{"compound": "La in place of Hf at the 180° domain wall on (100) in polar orthorhombic (Pca21) Hf0.5Zr0.5O2", "system": "with the tetragonal pattern reversed and the polar layers in register, cations ordered in planes that alternate along c, charge -1, defect at (0, 0, 0) of the non-polar parent's cell, one defect per 51 Å² of wall, wall moving with oxygen crossing the cation plane", "method": "r2SCAN+rVV10", "remark": "not checked against measurements", "ΔE‡ for motion of the undefected domain wall, same area of wall [eV]": 0.112}
{"compound": "Al in place of Hf paired with a vacancy of O at the 180° domain wall on (100) in polar orthorhombic (Pca21) HfO2", "system": "with the tetragonal pattern reversed and the polar layers in register, charge +1, defect at (0, 0, 0) and (0.25, -0.25, -0.25) of the non-polar parent's cell, 3-fold O site, one defect per 51 Å² of wall, wall moving with oxygen crossing the cation plane", "method": "r2SCAN+rVV10", "remark": "not checked against measurements", "ΔE‡ for motion of the undefected domain wall, same area of wall [eV]": 0.097}
{"compound": "Zr_Al at the 180° (101̄0) domain wall in wurtzite AlN", "system": "zigzag-type IDB*, defect charge state +1, defect coverage of one per 93 Å² of wall, planar wall displacement", "method": "r2SCAN+rVV10", "remark": "not checked against measurements", "ΔE‡ for motion of the undefected domain wall, same area of wall [eV]": 3.109}
{"compound": "O vacancy at the 180° domain wall on (010) in polar orthorhombic (Pca2₁) Hf₀.₅Zr₀.₅O₂", "system": "with the tetragonal pattern reversed and the polar layers in register, which is locally Pbca, cations ordered in planes that alternate along c, at +1% biaxial strain across the polar axis, charge +2, defect at (0.25, 0.25, 0.25) of the non-polar parent's cell, 4-fold O site, one defect per 53 Å² of wall, wall moving with oxygen crossing the cation plane", "method": "r2SCAN on r2SCAN+rVV10 geometries", "remark": "not checked against measurements", "ΔE‡ for motion of the undefected domain wall, same area of wall [eV]": 0.820}
{"compound": "Y-on-Hf substitutional defect at a head-to-tail 90° domain wall parallel to (011) in polar o-phase (Pca21) Hf₀.₅Zr₀.₅O₂", "system": "a twin that exchanges b and c, by the operation (a,c,b), cations ordered in planes that alternate along a, charge -1, defect at (0, 0, 0) of the non-polar parent's cell, one defect per 75 Å² of wall, wall moving with oxygen staying in its cation tetrahedron", "method": "LDA on r2SCAN+rVV10 geometries", "remark": "not checked against measurements", "ΔE‡ for motion of the undefected domain wall, same area of wall [eV]": 0.088}
{"compound": "N substituting for O at the 180° domain wall on (100) in tetragonal BaTiO₃", "system": "pseudomorphic to SrTiO₃, q = -1, defect coordinates (0.5, 0.5, 0) referred to the non-polar parent structure, defect coverage of one per 65 Å² of wall, planar wall displacement", "method": "r2SCAN on r2SCAN+rVV10 geometries", "remark": "not checked against measurements", "ΔE‡ for motion of the undefected domain wall, same area of wall [eV]": 0.312}
{"compound": "Zr-for-Nb substitution at a (112̄0)-plane 180° domain wall in the R3c phase of LiNbO₃", "system": "Y-type wall, q = -1, defect at (0.5, 0.5, 0.5) in the rhombohedral cell of the paraelectric parent, 82 Å² of wall per defect", "method": "PBEsol on r2SCAN+rVV10 geometries", "remark": "not checked against measurements", "ΔE‡ for motion of the undefected domain wall, same area of wall [eV]": 0.172}
{"compound": "(100) 180° domain wall decorated with a barium vacancy in tetragonal BaTiO₃", "system": "pseudomorphic to SrTiO₃, q = -2, defect coordinates (0, 0, 0) referred to the non-polar parent structure, defect coverage of one per 65 Å² of wall, planar wall displacement", "method": "HSE06 on r2SCAN+rVV10 geometries", "remark": "not checked against measurements; may not be converged with the cell's length", "ΔE‡ for motion of the undefected domain wall, same area of wall [eV]": 0.413}
{"compound": "Sc_Al–V_N pair at the 180° domain wall lying in the (101̄0) plane of wurtzite AlN", "system": "zigzag IDB* wall, defect with q = +1 at (0.333, 0.667, 0) + (0.333, 0.667, -0.5) (non-polar parent cell, fractional), A_wall = 93 Å² per defect, flat-wall switching path", "method": "PBEsol on r2SCAN+rVV10 geometries", "remark": "not checked against measurements", "ΔE‡ for motion of the undefected domain wall, same area of wall [eV]": 2.868}
{"compound": "N impurity replacing O at the 180° DW on (010) in the polar o-phase (Pca2_1) of HfO₂", "system": "tetragonal order parameter of opposite sign on the two sides, polar layers in registry, local Pbca stacking, charge q = -1, defect at (0.25, 0.75, 0.25) referred to the nonpolar parent cell, O site (CN 3), 53 Å² of wall per defect, wall moves by O shifting across the cation plane", "method": "LDA on r2SCAN+rVV10 geometries", "remark": "not checked against measurements", "ΔE‡ for motion of the undefected domain wall, same area of wall [eV]": 0.840}
{"compound": "wurtzite ZnO, 180° DW, (112̄0) wall plane, V_O at the wall", "system": "armchair IDB, q = +2, 1 defect per 116 Å² of wall, rigid planar wall motion", "method": "HSE06 on r2SCAN+rVV10 geometries", "remark": "not checked against measurements", "ΔE‡ for motion of the undefected domain wall, same area of wall [eV]": 0.965}
{"compound": "F substituting for O at the 180° domain wall on (100) in tetragonal PbTiO₃", "system": "pseudomorphic to SrTiO₃, q = +1, defect coordinates (0.5, 0.5, 0) referred to the non-polar parent structure, defect coverage of one per 65 Å² of wall, planar wall displacement", "method": "LDA on r2SCAN+rVV10 geometries", "remark": "not checked against measurements; may not be converged with the cell's length", "ΔE‡ for motion of the undefected domain wall, same area of wall [eV]": 0.360}
{"compound": "N in place of O at the 180° domain wall on (100) in polar orthorhombic (Pca21) ZrO2", "system": "with the tetragonal pattern reversed and the polar layers in register, charge -1, defect at (0.25, 0.25, 0.25) of the non-polar parent's cell, 4-fold O site, one defect per 51 Å² of wall, wall moving with oxygen crossing the cation plane", "method": "r2SCAN+rVV10", "remark": "not checked against measurements", "ΔE‡ for motion of the undefected domain wall, same area of wall [eV]": 0.077}
{"compound": "Sc_Al–O_N complex at the 180° domain wall lying in the (112̄0) plane of wurtzite AlN", "system": "armchair inversion domain wall kept flat as it moves, net defect charge +1, positions (0.333, 0.667, 0) and (-0.333, 0.333, 0) in the non-polar parent unit cell, 107 Å² of wall per defect pair", "method": "LDA on r2SCAN+rVV10 geometries", "remark": "not checked against measurements", "ΔE‡ for motion of the undefected domain wall, same area of wall [eV]": 1.946}
{"compound": "Hf_Al at the 180° (101̄0) domain wall in wurtzite AlN", "system": "zigzag wall with the IDB* structure, biaxial strain ⊥ c = -2%, q = +1, wall area 92 Å²/defect, wall planarity enforced during motion", "method": "PBEsol on r2SCAN+rVV10 geometries", "remark": "not checked against measurements", "ΔE‡ for motion of the undefected domain wall, same area of wall [eV]": 3.561}
{"compound": "Al in place of Hf paired with a vacancy of O at the 180° domain wall on (010) in polar orthorhombic (Pca21) Hf0.5Zr0.5O2", "system": "with the tetragonal pattern kept and the polar layers in register, cations ordered in planes that alternate along c, charge +1, defect at (0, 0, 0) and (-0.25, -0.25, 0.25) of the non-polar parent's cell, 3-fold O site, one defect per 53 Å² of wall, wall moving with oxygen staying in its cation tetrahedron", "method": "PBEsol on r2SCAN+rVV10 geometries", "remark": "not checked against measurements", "ΔE‡ for motion of the undefected domain wall, same area of wall [eV]": 0.127}
{"compound": "Al substituting for Ti at the 180° domain wall on (100) in tetragonal BaTiO₃", "system": "pseudomorphic to SrTiO₃, q = -1, defect coordinates (0.5, 0.5, 0.5) referred to the non-polar parent structure, defect coverage of one per 65 Å² of wall, planar wall displacement", "method": "PBEsol on r2SCAN+rVV10 geometries", "remark": "not checked against measurements", "ΔE‡ for motion of the undefected domain wall, same area of wall [eV]": 0.307}
{"compound": "Sc in place of Zr at the 180° domain wall on (010) in polar orthorhombic (Pca21) ZrO2", "system": "with the tetragonal pattern kept and the polar layers in register, charge -1, defect at (0, 0, 0) of the non-polar parent's cell, one defect per 54 Å² of wall, wall moving with oxygen staying in its cation tetrahedron", "method": "r2SCAN+rVV10", "remark": "not checked against measurements", "ΔE‡ for motion of the undefected domain wall, same area of wall [eV]": 0.096}
{"compound": "Y on the Hf sublattice paired with a missing O atom at the 180° ferroelectric domain wall on (100) in polar orthorhombic (Pca2₁) HfO₂", "system": "with the tetragonal pattern reversed and the polar layers in register, charge +1, defect at (0, 0, 0) and (0.25, -0.25, 0.25) of the non-polar parent's cell, 3-fold O site, one defect per 51 Å² of wall, wall moving with oxygen crossing the cation plane", "method": "LDA on r2SCAN+rVV10 geometries", "remark": "not checked against measurements", "ΔE‡ for motion of the undefected domain wall, same area of wall [eV]": 0.124}
{"compound": "La on the Hf sublattice paired with a missing O atom at the 180° ferroelectric domain wall on (010) in polar orthorhombic (Pca2₁) HfO₂", "system": "tetragonal mode preserved across the wall, polar layers in registry, charge state +1, defect pair at (0, 0, 0) and (-0.25, -0.25, 0.25) in the nonpolar parent cell, 3-fold coordinated O site, one pair per 53 Å² of wall, wall motion with O remaining inside its cation tetrahedron", "method": "LDA on r2SCAN+rVV10 geometries", "remark": "not checked against measurements", "ΔE‡ for motion of the undefected domain wall, same area of wall [eV]": 0.191}
{"compound": "F impurity replacing O at the 180° DW on (010) in the polar o-phase (Pca2_1) of HfO₂", "system": "unflipped tetragonal distortion, zero polar-layer shift across the wall, q = +1, defect at x = 0.25, y = 0.75, z = 0.25 of the nonpolar parent cell, 3-fold O site, areal density 1/(53 Å²) on the wall, wall migration with oxygen remaining in the same tetrahedral hole", "method": "PBEsol on r2SCAN+rVV10 geometries", "remark": "not checked against measurements", "ΔE‡ for motion of the undefected domain wall, same area of wall [eV]": 0.234}
{"compound": "wurtzite AlN, 180° DW, (213̄0) wall plane, V_N at the wall", "system": "defect of charge +1, one per 83 Å² of domain wall, +4% biaxial strain at right angles to the polar axis, IDB* advancing by moving its pre-existing kinks (one every 2½ cells)", "method": "r2SCAN+rVV10", "remark": "not checked against measurements", "ΔE‡ for motion of the undefected domain wall, same area of wall [eV]": 0.665}
{"compound": "Al on the Zr sublattice paired with a missing O atom at the 180° ferroelectric domain wall on (100) in polar orthorhombic (Pca2₁) ZrO₂", "system": "with the tetragonal pattern reversed and the polar layers in register, charge +1, defect at (0, 0, 0) and (0.25, -0.25, -0.25) of the non-polar parent's cell, 3-fold O site, one defect per 51 Å² of wall, wall moving with oxygen crossing the cation plane", "method": "HSE06 on r2SCAN+rVV10 geometries", "remark": "not checked against measurements", "ΔE‡ for motion of the undefected domain wall, same area of wall [eV]": 0.079}
{"compound": "Sn-for-Nb substitution at a (112̄0)-plane 180° domain wall in the R3c phase of LiNbO₃", "system": "Y-type wall, q = -1, defect at (0.5, 0.5, 0.5) in the rhombohedral cell of the paraelectric parent, 82 Å² of wall per defect", "method": "r2SCAN+rVV10", "remark": "not checked against measurements", "ΔE‡ for motion of the undefected domain wall, same area of wall [eV]": 0.212}
{"compound": "H_i⁺ bonded to O at the 180° domain boundary on the (010) plane in polar Pca2₁ Hf₀.₅Zr₀.₅O₂", "system": "Pbca-type DW (tetragonal-mode reversal, no polar-layer shift), alternating (001) cation planes, charge state +1, 4-coordinate O site at (0.25, 0.25, 0.25) of the nonpolar parent, 53 Å² of DW per defect, DW migration with O crossing the cation plane", "method": "r2SCAN+rVV10", "remark": "not checked against measurements", "ΔE‡ for motion of the undefected domain wall, same area of wall [eV]": 0.743}
{"compound": "Si in place of Al at the 180° domain wall on (21-30) in wurtzite AlN", "system": "an IDB* with a kink every 2½ cells, whose step moves those kinks, at +4% biaxial strain across the polar axis, charge +1, one defect per 83 Å² of wall", "method": "HSE06 on r2SCAN+rVV10 geometries", "remark": "not checked against measurements", "ΔE‡ for motion of the undefected domain wall, same area of wall [eV]": 0.654}
{"compound": "Fe in place of Ti paired with a vacancy of O at the head-to-tail 90° domain wall on (101) in tetragonal PbTiO3", "system": "charge +1, defect at (0.5, 0.5, 0.5) and (1, 0.5, 0.5) of the non-polar parent's cell, one defect per 89 Å² of wall", "method": "PBEsol on r2SCAN+rVV10 geometries", "remark": "not checked against measurements; a lower bound", "ΔE‡ for motion of the undefected domain wall, same area of wall [eV]": 0.047}
{"compound": "O vacancy at the 180° domain wall on (010) in polar orthorhombic (Pca2₁) HfO₂", "system": "tetragonal order parameter of opposite sign on the two sides, polar layers in registry, local Pbca stacking, charge q = +2, defect at (0.25, 0.25, 0.25) referred to the nonpolar parent cell, O site (CN 4), 53 Å² of wall per defect, wall moves by O shifting across the cation plane", "method": "LDA on r2SCAN+rVV10 geometries", "remark": "not checked against measurements", "ΔE‡ for motion of the undefected domain wall, same area of wall [eV]": 0.840}
{"compound": "Be_Al at the 180° (112̄0) domain wall in wurtzite AlN", "system": "armchair IDB, q = -1, 1 defect per 107 Å² of wall, rigid planar wall motion", "method": "PBEsol on r2SCAN+rVV10 geometries", "remark": "not checked against measurements", "ΔE‡ for motion of the undefected domain wall, same area of wall [eV]": 1.873}
{"compound": "proton bound to O at the 180° domain wall on (11-20) in R3c LiNbO3", "system": "Y-type wall, q = +1, defect at (0.25, 0.625, 0.875) in the rhombohedral cell of the paraelectric parent, 82 Å² of wall per defect", "method": "HSE06 on r2SCAN+rVV10 geometries", "remark": "not checked against measurements", "ΔE‡ for motion of the undefected domain wall, same area of wall [eV]": 0.219}
{"compound": "Mg substituting for Ti at the 180° domain wall on (100) in tetragonal PbTiO₃", "system": "pseudomorphic to SrTiO₃, q = -2, defect coordinates (0.5, 0.5, 0.5) referred to the non-polar parent structure, defect coverage of one per 65 Å² of wall, planar wall displacement", "method": "LDA on r2SCAN+rVV10 geometries", "remark": "not checked against measurements; may not be converged with the cell's length", "ΔE‡ for motion of the undefected domain wall, same area of wall [eV]": 0.360}
{"compound": "H impurity replacing O at the 180° DW on (010) in the polar o-phase (Pca2_1) of HfO₂", "system": "unflipped tetragonal distortion, zero polar-layer shift across the wall, q = +1, defect at x = 0.25, y = 0.25, z = 0.25 of the nonpolar parent cell, 4-fold O site, areal density 1/(53 Å²) on the wall, wall migration with oxygen remaining in the same tetrahedral hole", "method": "HSE06 on r2SCAN+rVV10 geometries", "remark": "not checked against measurements", "ΔE‡ for motion of the undefected domain wall, same area of wall [eV]": 0.254}